First-principles data

DFT-PBE predicts that InGa₂Al₂Sb₅ in Imm2, #44 has a bulk modulus of 46 GPa.
SevenNet-0+D3(BJ) (machine-learned potential) predicts that Na substituting for Mg (site 3 of 3) in Mg5ZnO6 in Cmmm (1 in 20) has a substitution energy E_sub of 2.71 eV.
DFT-HSE06 gives the (100) surface of YVO4 in I41/amd (10.7 Å film) a VBM depth below vacuum of 8.35 eV.
DFT (LDA) gives zinc-blende GaN(110) (d_slab = 6.4 Å) an electron affinity χ of 4.46 eV. Experimentally, GaN (P63mc) has an electron affinity of 4.1 eV.
PET-OMAD-S (machine-learned potential) predicts that the (100) surface of Cd2ZnSe3 in I-4m2 (8.5 Å film) has a specific surface energy of 0.34 J/m2.
DFT-r2SCAN predicts that Cu₄Zr₃Pd in Im-3m, #229 (remark: doubtful: it includes the strain energy of another functional's geometry) has a formation enthalpy of -0.09 eV atom⁻¹.
SevenNet-l3i5 (machine-learned potential) predicts that YScGa₄N₆ in Cm, #8 has a bulk modulus of 150 GPa.
optB86b-vdW predicts that a (11-20) slab of millerite (NiS) in R3m, #160 (d_slab = 9.4 Å) (remark: doubtful) has an electronic density of states near the Fermi level (within about 0.2 eV) of 0.464 states/eV per atom.
PBE+D3 gives zinc-blende GaP(110) (d_slab = 9.7 Å) a calculated minimum direct band gap of 1.702 eV. Measurements on bulk GaP (F-43m) find a smallest direct gap of 2.88 eV (0 K).
DFT-PBE gives Zr3GeO8 in I-42m (remark: doubtful: it includes the strain energy of another functional's geometry) a formation enthalpy of -2.98 eV atom⁻¹.
DFT-PBE gives SnGe(11-20) in R-3m, #166 (4.4 Å thick hydrogen-passivated film) a VBM depth below vacuum of 4.98 eV.
WC predicts that La_Ca in CaHF in F-43m, #216 (1 of 8 replaced) has a total spin magnetic moment of the cell of 1 μB and a largest on-site spin moment of 0.258 μB.
DFT-PBEsol predicts that MgLiSn(110) in F-43m, #216 (d_slab = 4.5 Å) has a mean distance to the closest neighbouring atom of 2.831 Å, a separation of the film's two opposite outermost atomic planes of 3.441 Å and a closest atom–atom distance of 2.826 Å.
MACE-MPA-0 (machine-learned potential) gives the (10-10) surface of RhCo in R-3m (6.0 Å film) a specific surface energy of 2.12 J/m2.
DFT (LDA) gives In₄AsP₂N in P-42m, #111 (remark: doubtful) an electronic density of states near the Fermi level (within about 0.4 eV) of 0.083 states/eV per atom.
DFT-PBEsol gives V_Se (q = 0) (site 2 of 3) in a sheet of Al₅Ga₃Te₄Se₄ (periodic cell with 32 atoms) (remark: doubtful) an electron affinity χ of 4.30 eV.
DFT-PBEsol predicts that TiRuNiAl(110) in P4mm, #99 (d_slab = 4.3 Å) has an electronic density of states near the Fermi level (within about 0.2 eV) of 0.747 states/eV per atom.
SevenNet-0 (machine-learned potential) gives tetragonal SrHfO₃(100) in I4/mcm, #140 (d_slab = 8.6 Å) a specific surface energy of 1.17 J/m2.
DFT-PBE gives Ga_In (q = 0) in InGaAlAs₃ in Imm2, #44 (30-atom host supercell, chemical potentials taken from the elemental phases) a formation energy E_f of -0.23 eV.
BLYP predicts that V_Cd (q = 0) (next to 1 Se and 3 Te) in Cd₃SeTe₂ in P3m1, #156 (periodic cell with 24 atoms) (remark: doubtful) has a total spin magnetic moment of the cell of 0.289 μB and a largest on-site spin moment of 0.075 μB.
DFT (LDA) predicts that a sheet of MoWTe4 in C2/m (1 layer) has a calculated minimum direct band gap of 1.011 eV.
DFT-PBEsol gives 4H-SiC(10-10) in P6₃mc, #186 (10.7 Å thick hydrogen-passivated film) a film thickness t between the outermost non-hydrogen atom centers of 9.747 Å and a closest contact distance among atoms other than hydrogen of 1.875 Å.
DFT-PBEsol predicts that the (10-10) surface of C14 Be2V in P63/mmc (7.5 Å film) has a work function Φ of 4.20 eV.
DFT-PBEsol gives ScMn₂ Laves phase(10-10) (d_slab = 4.2 Å) (remark: doubtful) a work function Φ of 3.26 eV.
WC gives V_Ta (q = 0) in FeTaO₄ in P2₁/c, #14 (periodic cell with 36 atoms) (remark: doubtful) a total spin magnetic moment of the cell of 0.333 μB and a largest on-site spin moment of 3.264 μB.
PET-OMat-S (machine-learned potential) predicts that HfTiSi4 in F222 has a volume per atom of 15.3 Å³ per atom.
DFT-PBE predicts that a neutral Si-on-Sn antisite in SnSi3 in P3m1 (36-atom cell, Sn-rich) has a formation energy E_f of -0.69 eV.
optB88-vdW predicts that Zr₂NbCN₂(010) in Imm2, #44 (d_slab = 9.1 Å) (remark: doubtful: it includes the strain energy of another functional's geometry) has a specific surface energy of 1.70 J/m2.
r2SCAN+D3(BJ) predicts that As_S (site 2 of 4) in Al₂SeS in P3m1, #156 (1 of 12 replaced) has a cell length a of 3.667 Å, a c-axis lattice parameter of 32.06 Å, a ⟨d⟩ from the doped site to its 3 NNs of 2.403 Å and an atomic volume change ΔΩ/Ω_0 of 0.459 %.
MACE-MPA-0 (machine-learned potential) predicts that V_Mo (q = 0) (site 2 of 3) in Mo₃ReS₈ in Pmm2, #25 (24-atom host supercell, chemical potentials taken from the elemental phases) (remark: doubtful: it includes the strain energy of another functional's geometry) has a formation energy E_f of 4.38 eV.
DFT-r2SCAN predicts that a neutral Al vacancy in D019 YAl3 in P63/mmc (24-atom cell, Al-rich) has a formation energy E_f of 1.76 eV.
DFT-PBEsol gives Ge₂SnSiO₈ in P1, #1 a volume per atom of 17.2 Å³ per atom.